## Cmcm MgTi2O5(001) on Pm-3m SrTiO3(100)
r²SCAN+rVV10 results
work of separation: 1.19 J/m²
shortest distance across: 1.95 Å
interface dipole: -1.39 eV

## Ca<sub>4</sub>Bi<sub>2</sub>O(001)/GeAsSe(001)
r²SCAN+rVV10 results
work of separation: 0.446 J/m²
shortest distance across: 3.09 Å
interface dipole: -0.133 eV

## Ti<sub>2</sub>N(110)/Cu(110), fit 3
r²SCAN+rVV10 results
work of separation: 4.31 J/m²
shortest distance across: 2.39 Å
contact potential: -1.30 eV

## Be in contact with CdTe(001)
r²SCAN results
interface energy: 1.52 J/m²

## Al(110)/Nb<sub>2</sub>Se<sub>9</sub>(010), fit 3
r²SCAN+rVV10 results
shortest distance across: 2.36 Å
interface dipole: -0.912 eV

## Y<sub>5</sub>Si<sub>3</sub>(10-10)/bcc W(110)
r²SCAN+rVV10 results
work of separation: 4.00 J/m²
shortest distance across: 2.48 Å
contact potential: -0.650 eV

## Mg0.125Cd0.125Zn0.75O/Mg0.1875Cd0.125Zn0.6875O on ZnO(10−10)
HSE06+SOC results
remark: this method failed a lab check: barrier for holes
hole barrier from the first layer into the second: 0.0814 eV

## LaBi(100)/rhombohedral MoS<sub>2</sub>(0001)
r²SCAN+rVV10 results
remark: this method failed a lab check: work of separation
work of separation: 0.520 J/m²